Calculations on a free-standing (011) film of 5 cation layers cut from non-polar orthorhombic (Pbcn) Hf0.5Zr0.5O2 (indexed on a 4.9 × 5.7 × 5.2 Å cell, Hf and Zr in alternate planes, bare) with r2SCAN+rVV10 (remark: not checked against measurements; it may have no barrier to the lower form; only metastable; the k-mesh can miss a band edge) yield an ionization energy (IE) on the side with the higher vacuum energy of 6.74 eV, an ionisation energy on the lower-vacuum-level side of 6.45 eV, an electron affinity of the surface with the higher vacuum level of 2.34 eV, an electron affinity relative to the lower of the film's two vacuum levels of 2.05 eV and a calculated E_gap (counting any surface states) of 4.40 eV.

With LAK on r2SCAN geometries, we obtain for an In atom (bonded to 5 O at 2.01 to 2.51 Å) in underdense amorphous InGaZnO4 of density 5.24 g/cm³ (pristine, quenched model 6) (remark: such values missed their lab check, which had only other elements; a learned potential made the glass) a ¹¹⁵In quadrupole coupling C_Q (eQV_zz/h) of 282 MHz.

With r2SCAN+rVV10, we obtain for the band of the bend of GeH bonded to Ge and two Si (2 modes per cell) at the reacting site after the step SiH4(g) → SiH3* + H* (at the two atoms of one dimer (bare Ge and bare Ge)) on (2×1) Si(001) with H termination everywhere else (in-plane cell area of 2.4 nm²) (remark: not checked against measurements; this method's intensities are noisy on Si and Ge, and weak ones by twofold or more; the product may have lower forms) an infrared band strength per cell for out-of-plane polarisation of 0.7 km/mol.

Calculations on PH3 on Ni-terminated delta-Ni2Si(100) (axes b < a < c) with RPBE//rev-vdW-DF2 (remark: the same calculation in rev-vdW-DF2 missed its lab check on binding energies) yield a ΔG_ads (harmonic approximation, 200 °C, 10 Pa) of 0.07 eV, a ΔG_ads (harmonic approximation, 300 °C, 10 Pa) of 0.29 eV and a ΔG_ads (harmonic approximation, 400 °C, 10 Pa) of 0.50 eV.

Calculations on polar o-HfO2 co-doped on the cation sublattice with La (3.12%) and Ta (3.12%) (zero stress, one Hf30LaTaO64 SQS supercell, best unconstrained minimum-energy path found for switching 32 f.u.) with r²SCAN (remark: not checked against measurements) yield an energy barrier for polarization reversal of 63.0 meV per formula unit.

With B2GP-PLYP-D3(BJ)//ωB97X-D3(BJ), we obtain for the gas-phase dissociative electron attachment e⁻ + InH(NEtMe) → In(NEtMe)⁻ + H (remark: not checked against measurements) a thermodynamic threshold (T = 0 K) of 0.85 eV.

With r2SCAN + spin-orbit coupling + Boltzmann transport with a constant mean free path, we obtain for cubic rubidium (#229) (geometry optimized at the r²SCAN level) (remark: the same calculation in r2SCAN missed its lab check) a weak-field ordinary Hall coefficient at 295 K of -5.92 ×10⁻¹⁰ m³/C.

With HSE06 on r2SCAN geometries, we obtain for an O atom (bonded to 2 In and 1 Ga; 2.81 Å from the defect) at an O vacancy holding one H (charge +1; as H on metal; the missing O was bonded to 2 In and 1 Ga; nearest metals In at 2.0 Å, In at 2.1 Å, Ga at 3.0 Å, In at 3.3 Å and Zn at 3.3 Å) in amorphous In-Ga-Zn-O (In:Ga:Zn = 1:2:1) (remark: such values missed their lab check; a learned potential made the glass) a ¹⁷O quadrupolar coupling constant C_Q of 3.36 MHz.

With optB88-vdW//rev-vdW-DF2, we obtain for dissociation of adsorbed HCN into adsorbed CH and an adsorbed N atom on Si-terminated MnP-type RhSi(011) (axes b < a < c) (remark: not checked against measurements) a reaction energy for separately adsorbed reactants and products of 1.37 eV.

With r²SCAN, we obtain for the 10 non-hydroxyl O atoms (those within 4 Å of the defect) at interstitial H (charge -1; as a hydroxyl; nearest metals Zn at 2.5 Å, Ga at 2.9 Å, In at 2.9 Å, Ga at 2.9 Å and In at 3.0 Å) in amorphous In-Ga-Zn-O (In:Ga:Zn = 3:1:2) (remark: not checked against measurements; a learned potential made the glass; it may ionize in a larger cell; metals trap two of the electrons, and in HSE06 such forms are almost never as stable as charge +1; without the cell's charged background, about 0.2 eV higher per unit of positive charge) a site-averaged initial-state O 1s CLBE shift relative to the same sites without the defect of 0.24 eV.

With r2SCAN+rVV10//rev-vdW-DF2, we obtain for the reaction Al(iPr-amd)(CH3)* → Al(CH3)* + iPr-amd* on Al-terminated θ-CuAl2(001) (iPr-amd: N,N'-diisopropylacetamidinate) (remark: this method puts whole depositions too far uphill) a reaction energy for separately adsorbed reactants and products of 0.21 eV.

Calculations on the reaction HBr + GaCl2(SbH2)(H2O) → GaBrCl2(H2O) + SbH3 in aqueous solution (undissociated solutes at 1 mol L⁻¹ in pure water, no explicit solvent molecules) with r2SCAN-D4/SMD//B3LYP-D4 (remark: checked against only a few measurements) yield a ΔG of reaction (25 °C) of -54.5 kJ/mol.

Calculations on an O atom (bonded to 1 In, 1 Ga and 1 Zn at 1.83 to 2.14 Å) in amorphous In-Ga-Zn oxide (In:Ga:Zn = 2:1:2) (defect-free, quenched sample 2) with r²SCAN (remark: such values missed their lab check; a learned potential made the glass) yield a ¹⁷O quadrupolar coupling constant C_Q of -3.37 MHz and an electric field gradient asymmetry parameter of 0.77.

With PBE0-D3(BJ)//ωB97X-D3(BJ), we obtain for the gas-phase electron-impact dissociative ionization SiCl(OH) + e⁻ → OH⁺ + SiCl + 2e⁻ (remark: not checked against measurements) a thermodynamic threshold (T = 0 K) of 18.08 eV.

Calculations on gaseous Ni(PF3) (name: (trifluorophosphine)nickel) with B2GP-PLYP-D3(BJ)//ωB97X-D3(BJ) (remark: not checked against measurements) yield an EA_vert of 0.89 eV, an electron affinity (adiabatic) of 1.06 eV and an anion vertical detachment energy of 1.18 eV.

Calculations on the dissociation of gaseous HfF3(NH2)⁺ into HfF2(NH2) and F⁺ with ωB97M-V//ωB97X-D3(BJ) (remark: not checked against measurements) yield an E_diss at 0 K of 14.39 eV.